DFT results

Within DFT-PBEsol, Hf3Hg2N5PbSc3 (P3m1, no. 156) is found to have a volumetric mass density of 11.01 g/cm3, a ΔE vs. competing phases of 61 meV atom⁻¹ and a total DOS at the Fermi energy of 0.49 per eV per atom.

BiLa4NOSn (Pmn21, no. 31) was studied in DFT (r2SCAN), where its B_0 equals 37 GPa.